Calculated properties

crystal  symmetry  system  method  remark  result
La3ZrSb5  P63/mcm  neutral Sb vacancy (7-fold site), 36-atom cell  GGA-PBEsol  -  density of states within about 0.4 eV of the Fermi energy 0.356 states/eV per atom
CuZrP2  P4/nmm  (100) surface, 5.3 Å film  r²SCAN  -  density of states within about 0.2 eV of the Fermi energy 0.510 states/eV per atom
monoclinic calcium magnesium oxide CaMgO4  P2_1/c, monoclinic  -  r2SCAN+rVV10  doubtful: it includes the strain energy of another functional's geometry  heat of formation -2.1 eV atom⁻¹
orthorhombic lanthanum iridium germanide LaIrGe2  Cmcm, orthorhombic  -  r²SCAN  -  a 4.402 Å; b-axis lattice constant 17.25 Å; unit-cell parameter c 4.397 Å; D_calc 9.480 g/cc; mean nearest-neighbour distance 2.648 Å; minimum interatomic distance 2.407 Å